ordered Hf₀.₅Ti₀.₅O₂ (I4̄m2, no. 119), (100) face, 3.9 Å film by optB88-vdW (remark: doubtful: it includes the strain energy of another functional's geometry) -> surface energy 0.90 J/m2
Be₅CdO₆ (Cm, no. 8), neutral vacancy on the Be sublattice (site 3 of 5), 36-atom cell, from the pure elements by DFT (PBEsol) (remark: doubtful: it includes the strain energy of another functional's geometry) -> formation energy 7.86 eV